compound	symmetry	functional	remark	formation energy referenced to the P-6m2 phases of AlBNAs and GaBNAs [meV/atom]
AlGa3B4N4As4	P-6m2, No. 187	PBE+D3(BJ)	doubtful: the cell and its end members may not have kept one structure	-0.912